Computed values

compound & symmetry & theory & E_f [eV atom⁻¹] \\
\hline
Sc3Au2Ga & P4/mmm & r²SCAN & -0.8 \\
C10H6O4 & No. 14 & r2SCAN+rVV10 & -0.2 \\
CrF3·9H2O & No. 146 & r2SCAN+U+rVV10 & -1.3 \\
Cu2(NO3)4·5H2O & No. 15 & r2SCAN+rVV10 & -0.7 \\
Fe6Co & R-3 & r²SCAN & -0.1 \\
Na6ZnSi2 & No. 12 & r²SCAN & 0.0 \\
Ni2Cu3Ga & No. 63 & r²SCAN & -0.1 \\
BaAu2F12 & No. 215 & r²SCAN & -1.7 \\
TiNbPt2 & No. 123 & r²SCAN & -0.8 \\
MnRhPdZn & No. 216 & r²SCAN & -0.5 \\
AgMoSbO6 & No. 163 & r²SCAN & -1.4 \\
Ba8PtAg2 & No. 12 & r²SCAN & -0.3 \\
Cr4Ni15Ga & P4/mmm & r²SCAN & 0.0 \\
K5PoO6 & No. 12 & r²SCAN & -1.3 \\
Rb3NpGe2O8 & No. 12 & r2SCAN+U & -2.3 \\
Mg2NiRuSb2 & Ibam & r²SCAN & -0.3 \\
Y4Ru3Ag & No. 123 & r²SCAN & -0.4 \\
La2CuAl & No. 44 & r²SCAN & -0.3 \\
La2Rh4Ga3Sn & No. 115 & r²SCAN & -0.9 \\
Y4ScPd5 & P4/mmm & r²SCAN & -0.9 \\
FeNiSi4 & R-3m & r²SCAN & -0.3 \\
TaRhPd & No. 107 & r²SCAN & -0.5 \\
Rb3ThPu2Te6 & No. 12 & r2SCAN+rVV10 & -1.5 \\
CeTiF7 & No. 4 & r2SCAN+U & -4.0 \\
Zr2Pd3Pt4 & No. 12 & r²SCAN & -0.9 \\
BiMn2Cl8 & No. 2 & r2SCAN+U+rVV10 & -1.3 \\
BaCu2V2O8 & No. 2 & r²SCAN & -2.2 \\
La3Co2Cu4 & C2/m & r²SCAN & 0.0 \\
NaBrF2 & P63/mmc & r²SCAN & -1.8 \\
VCrFeSi & No. 216 & r²SCAN & -0.3 \\
cubic MnZrF6 & - & r2SCAN+U & -3.6 \\
Mg5RhCu & No. 63 & r²SCAN & -0.1 \\